crystal & space group & system & observed & functional & calculated E$_{gap}$ [eV] \\
\hline
BiHgRbBr$_3$Cl$_3$ & P1, No. 1 & - & - & AM05 & 3.01 \\
Al$_2$PAs & R$\bar{3}$m, No. 166 & (0001) in-plane biaxial strain of +0.8% & - & DFT (PBEsol) & 0.00 \\
B19 PtMo & - & ε$_{biax}$ = -2.4% in the (010) plane, all other strains zero & - & HSE06 hybrid DFT & 0.00 \\
BaO$_4$Br$_2$ & Ccce, No. 68 & - & - & HSE06+D3 & 3.42 \\
Sr6AlFeO2 & Fm-3m & -1% uniaxial strain along [111] & - & DFT-LDA & 0.00 \\
Al$_2$ZrSr$_2$BaO$_9$ & P$\bar{3}$m1, No. 164 & (0001) in-plane biaxial strain of +1% & - & r2SCAN+SOC & 0.00 \\
Al$_3$Cu$_2$ & P$\bar{3}$m1, No. 164 & under +3.6% shear between [11$\bar{2}$0] and [0001] & - & r2SCAN meta-GGA & 0.00 \\
InAl5AsSb5 & P3m1 & - & - & TM & 0.76 \\
Ba3CaFe2O9 & P-3m1 & - & - & PBEsol+DMFT & 1.79 \\
Li$_{12}$SbAs$_3$ & Pm$\bar{3}$m, No. 221 & - & - & r2SCAN meta-GGA & 1.45 \\
Ti2SnGeO8 & Cmmm & on the lattice of Hf2SnGeO8 & - & r2SCAN meta-GGA & 1.64 \\
TiPt2Se4Te2 & P-3m1 & -2% uniaxial strain along [11-20] & - & r2SCAN+rVV10 & 0.00 \\
Zr$_3$NbC$_4$ & Pmmm, No. 47 & in the unit cell of NbTi$_3$C$_4$ & - & rev-vdW-DF2 & 0.00 \\
AlZnCa$_4$ & P4/mmm, No. 123 & - & - & HSE06 hybrid DFT & 0.00 \\
CdMgSSe & P6$_3$mc, No. 186 & - & - & BEEF-vdW & 1.35 \\
rock-salt titanium nitride & Fm$\bar{3}$m, No. 225 & - & band gap = 0 eV (rock-salt (B1), a metal, no gap) & r2SCAN meta-GGA & 0.00 \\
HfTa2W3C6 & P4mm & - & - & HSE06 hybrid DFT & 0.00 \\
GeC$_2$N$_4$ & Pn$\bar{3}$m, No. 224 & in the unit cell of SiC$_2$N$_4$ & - & DD-r2SCANH & 7.86 \\
HgZn5S3Se3 & P3m1 & - & - & HSE06 hybrid DFT & 1.83 \\
AlTe (aluminum monotelluride) & R3m, No. 160 & at p = 4 GPa & - & HSE06+D3(BJ) & 0.96 \\
AuAg & P4/nmm, No. 129 & in the unit cell of AgIn & - & HSE03+SOC & 0.00 \\
Ag2AlGaS4 & I-4 & - & - & r2SCAN meta-GGA & 2.04 \\
WNbVC$_3$ & I4mm, No. 107 & uniaxially strained by +1.5% along [100] & - & HSE06 hybrid DFT & 0.00 \\
Mg2Zn2STe2Se & Pm & - & - & DFT (PBEsol) & 1.09 \\